Simulation summary

## GeIn2STe2 [#156], V_In (q = 0) (next to 3 S and 3 Te), 24-atom cell, from the pure elements
PET-OMat-S (machine-learned potential) results
defect formation enthalpy ΔH_f: 0.4 eV

## disilicon carbide [#119], (100) face, 9.7 Å film
GGA-PBEsol results
density of states within about 0.2 eV of the Fermi energy: 0.147 states/eV per atom

## Ag2O6TeZn2 [#12]
r2SCAN meta-GGA results
directionally averaged hole effective mass (harmonic mean): 1.648 mₑ

## lead tin telluride PbSnTe2 [#51], Sn_Pb (q = 0), 32-atom cell, from the pure elements
r2SCAN meta-GGA results
defect formation enthalpy ΔH_f: 0.5 eV

## molybdenum cobalt boride Mo2CoB2, (100) slab, about 11 Å thick, with Fe for the outermost Co
r2SCAN meta-GGA results
remark: doubtful
E_vac − E_F: 4.5 eV

## strontium iridium gold carbide Sr2IrAuC [#123], Ba_Sr, 1 in 12
vdW-DF-cx results
remark: doubtful: it includes the strain energy of another functional's geometry
substitution energy: 0.3 eV

## iron cobalt silicide FeCoSi [#62]
r2SCAN meta-GGA results
density of states within about 0.4 eV of the Fermi energy: 0.625 states/eV per atom
electron spin polarization in an energy window around E_F: -45.02 %
largest single-site spin moment (m_max): 2.619 μ_B

## scandium palladium silicide ScPd5Si [#123], Pb_Si, 1 in 4
r²SCAN+rVV10 results
density of states within about 0.4 eV of the Fermi energy: 0.209 states/eV per atom

## Mg2YAu intermetallic [#63]
r2SCAN meta-GGA results
unit-cell parameter a: 4.356 Å
length of lattice vector b: 10.35 Å
unit-cell parameter c: 8.076 Å
ρ_calc: 6.104 g cm⁻³
mean nearest-neighbour distance: 2.818 Å
minimum interatomic distance: 2.754 Å

## RhMnNi2Se8 [C2/m]
GGA-PBEsol results
remark: not the ground state; doubtful: it includes the strain energy of another functional's geometry
energy of mixing ΔE_mix (reference states: RhNi3Se8 and RhMn3Se8, both in space group P-3m1): 15.66 meV atom⁻¹

## La5Ag4 intermetallic [#12]
GGA-PBEsol results
density of states within about 0.2 eV of the Fermi energy: 1.253 states/eV per atom
polycrystalline shear modulus in the Voigt-Reuss-Hill approximation: 12.90 GPa
Hill-averaged Young's modulus: 35.48 GPa
Poisson's ratio (Hill): 0.375
longitudinal wave velocity of the polycrystalline aggregate: 2.968 km/s
polycrystalline shear wave velocity: 1.328 km/s

## mercury [#194], (10-10) face, 11.0 Å film
HSE06 hybrid DFT results
remark: doubtful: it includes the strain energy of another functional's geometry
γ_surf: 0.1 J/m²

## Fe4Rh5Zn intermetallic [#123], (101) face, 11.6 Å film
HSE06 hybrid DFT results
density of states within about 0.2 eV of the Fermi energy: 0.173 states/eV per atom
electron spin polarization in an energy window around E_F: 7.81 %
largest single-site spin moment (m_max): 3.701 μ_B

## Sc4ZrAg5 [P4/mmm], (110) surface, 9.5 Å film
DFT-LDA results
remark: doubtful: it includes the strain energy of another functional's geometry
γ_surf: 1.5 J/m²

## Ti4Mo [I4/m]
r²SCAN+D3(BJ)-ATM results
average volume per atom: 17 Å^3/atom

## scandium tin silicide Sc3Sn4Si [#174]
PET-OMAD-S (machine-learned potential) results
polycrystalline shear modulus in the Voigt-Reuss-Hill approximation: 15.58 GPa
Hill-averaged Young's modulus: 43.31 GPa
maximum zone-centre vibrational frequency of the computational cell: 263.5 cm-1
Poisson's ratio (Hill): 0.390
longitudinal wave velocity of the polycrystalline aggregate: 3.791 km/s
polycrystalline shear wave velocity: 1.612 km/s